Ir (fcc) sigma-9 (114)[11̄0] symmetric tilt boundary containing Co, areal solute density 1/1.25 nm⁻² by r²SCAN (remark: not checked against measurements; the parted cell's thin grains changed as it relaxed) => free-surface segregation energy from a substitutional site in bulk Ir (negative if bound) (solute at its most stable site on either fracture surface) -0.59 eV
silicon segregated at the Ir(111)∥TiN(001) coincidence interface, areal solute density 1/1.02 nm⁻², commensurate 16:11 surface cells, θ = 4.3°, ε(TiN) = 3.6%, 0.3% by r²SCAN (remark: not checked against measurements; an idealized interface, with no sites tried inside the TiN) => free-surface segregation energy from a substitutional site in bulk Ir (negative if bound) (solute on the TiN fracture surface) 1.15 eV
Ti segregant at the N-terminated Ir(111)/WC-type TaN(0001) coincidence interface, areal solute density 1/1.02 nm⁻², commensurate 16:13 surface cells, θ = 13.9°, ε(TaN) = 2.7%, 2.7% by r²SCAN (remark: not checked against measurements; an idealized interface, with no sites tried inside the TaN; the fracture surfaces are metastable) => free-surface segregation energy from a substitutional site in bulk Ir (negative if bound) (solute on the TaN fracture surface) -1.01 eV